At the GGA-PBE level, TiHfSnSr3O9 in Amm2 (remark: doubtful: it includes the strain energy of another functional's geometry) shows a mixing energy relative to Sr3SnTi2O9 and Sr3SnHf2O9 in the Cmmm structure of 2.266 meV atom⁻¹.